First-principles data

At the DFT (r2SCAN) level, PtPdGe in P4/nmm shows a volume per atom of 15 Å³ per atom. According to hybrid DFT (HSE06), a neutral Ta vacancy in TaIrRhZn in I-4m2 (32-atom cell, from the pure elements) (remark: doubtful: it includes the strain energy of another functional's geometry) has a formation energy E_f of 4.4 eV. According to DFT (LDA), a 2D slab of SnAsSe3 in P6_3mc (1 layer) (remark: doubtful) has an electron work function of 5.1 eV. According to SOGGA, a neutral hydrogen interstitial defect in K2Ca2PAs in P4mm (24-atom cell) has a net spin magnetic moment per cell of 1 Bohr magnetons and a maximum local spin moment of 0.118 Bohr magnetons. At the DFT (r2SCAN) level, the (110) surface plane of NbAlC in P4/nmm (8.9 Å film) shows a N(E) within ~0.2 eV of EF of 0.494 states/eV per atom. At the hybrid DFT (HSE06) level, ZrAuCu in P-6m2 (remark: doubtful: it includes the strain energy of another functional's geometry) shows a formation energy per atom of -0.4 eV/atom. According to r²SCAN+SOC, the (11-20) surface plane of ZrNb3CN3 in P3m1 (7.6 Å film) has a calculated energy band gap of 0.0 eV. According to DFT (r2SCAN), D022 VPd3 has a N(E) within ~0.4 eV of EF of 0.904 states/eV per atom, a DOS spin polarization near EF of 37.05 % and a maximum local spin moment of 1.441 Bohr magnetons. According to r²SCAN-L, YPt2Ge in P63/mmc has a N(E) within ~0.4 eV of EF of 0.400 states/eV per atom. According to DFT (r2SCAN), the (100) surface plane of Ni8In in I4/mmm (7.6 Å film) has a calculated energy band gap of 0.0 eV. At the GAM level, Cd substituting for Au (site 2 of 5) in TiAu9 in C2/m (1 in 27) shows a N(E) within ~0.4 eV of EF of 0.449 states/eV per atom. At the HISS level, manganese on the silver site (next to 3 Ag and 5 Te) in Ag2Te2Se in P-1 (1 in 12) shows a calculated max. energy gap near EF of 0.506 eV, a calculated E_LUMO − E_HOMO of 0.000 eV, a net spin magnetic moment per cell of 4 Bohr magnetons and a maximum local spin moment of 4.536 Bohr magnetons.